Calculated properties

When Cd7Zn8SnSe8S8 in P1, no. 1 is calculated with r2SCAN meta-GGA, the enthalpy of formation is -0.74 eV atom⁻¹.